Calculated properties

Crystal; Space group; System; Method; Remark; Surface formation energy [J/m²]
tetragonal LaPdZnGa2; I-4m2; (100) surface, 4.3 Å thick film; DFT (PBEsol); -; 1.24
orthorhombic Fe2Pt3; Fdd2; (010) surface, 6.5 Å thick film; BLYP; doubtful: it includes the strain energy of another functional's geometry; 1.69
trigonal SrLaPt2P2; P-3m1; (11-20) surface, 8.3 Å thick film; r²SCAN+SOC; doubtful: it includes the strain energy of another functional's geometry; 1.24
IrNi2Sb6; P-31m; (11-20) surface, 9.9 Å film; DFT (PBEsol); -; 1.19
rhombohedral Mn3Ga4; R-3m; (0001) surface, 13.0 Å thick film; hybrid DFT (HSE06); doubtful: it includes the strain energy of another functional's geometry; 1.12
AlBP2; Pmn21; (100) surface, 15.5 Å film; SCAN+rVV10; doubtful: it includes the strain energy of another functional's geometry; 0.67
monoclinic Ca3Zn2Ge4; C2/m; (110) surface, 11.7 Å thick film; PET-OMAD-S (machine-learned potential); -; 0.75
hexagonal VSn2; P6222; (0001) surface, 7.3 Å thick film; DFT (r2SCAN); doubtful; 0.63
tetragonal Mn2Ge; I4/mmm; (001) surface, 6.1 Å thick film; DFT (PBEsol); -; 1.07
tetragonal Au3In4Sn2; I-4m2; (100) surface, 7.0 Å thick film; r²SCAN+SOC; doubtful: it includes the strain energy of another functional's geometry; 0.65
monoclinic TlAsSe3; P21; (100) surface, 14.3 Å thick film; HISS; doubtful: it includes the strain energy of another functional's geometry; 0.31
cubic ordered Rb0.5K0.5Cl; Fm-3m; (110) surface, 10.8 Å thick film; PBEsol+D3; doubtful: it includes the strain energy of another functional's geometry; 0.43
orthorhombic Hf4RhPd; Cmmm; (010) surface, 10.5 Å thick film; DFT (PBEsol); -; 2.60
BiInO3; Pna21; (010) surface, 8.4 Å film; DFT (r2SCAN); -; 0.93
tetragonal SrAu2Ge2; P4/nmm; (110) surface, 6.7 Å thick film; DFT (PBEsol); -; 0.91
tetragonal CaAu2Si2; I4/mmm; (100) surface, 10.8 Å thick film; DFT (r2SCAN); -; 0.99